DFT results

According to rSCAN, Sn2CGe in R3m, #160 has a density of states within about 0.2 eV of the Fermi level of 0.166 states/eV per atom and a mean Fermi velocity of 4.553 10⁵ m/s.
According to hybrid DFT (HSE06), InGa3P4 in R3m has a theoretical smallest direct gap of 1.972 eV.
According to DFT (r2SCAN), Li9Si4 in P63/mmc, #194 (on the lattice of Li9Ge4) has a density of states within about 0.4 eV of the Fermi level of 0.206 states/eV per atom.
According to PBEsol+D3(BJ), Mg3CdZn2O6 in Cm, #8 has an electron effective mass of 0.24 electron masses.